- inverse perovskite Sr3SnO: HSE06 calculated band gap 0.18 eV
- Sr2Cd2SbAs2 in C2/m: r2SCAN+rVV10 magnetic moment 0.00 μB/atom
- CaPtN in P42/mmc: r2SCAN+rVV10 density 8.32 g/cm³, energy above competing phases 7 meV/atom, cohesive energy 5.23 eV/atom, states at Fermi level 0.30 per eV per atom
- CaMoN2 in P63/mmc: r2SCAN volume 11.2 Å³/atom
- K2Ti4O9 in C2/m: r2SCAN+rVV10 density 3.50 g/cm³, energy above competing phases 1 meV/atom, cohesive energy 6.31 eV/atom
- RaPtSb in P-6m2: PBEsol resistivity at 300 K 60.5 μΩ cm
- CsGaTe2 in I4/mcm: r2SCAN+rVV10 (remark: without LO-TO splitting) highest zone-center phonon 225 cm-1
- Cd2GeSiAs4 in I-4, temperature: 300, grain: 50: Boltzmann equation in PET-MAD (on a structure that the potential relaxed and DFT didn't) free path beyond which half of the heat is carried at 300 K by the Boltzmann equation in a learned potential 230.5 nm, mean lattice thermal conductivity in grains of 50 nm at 300 K by the Boltzmann equation in a learned potential 2.4 W/(m K)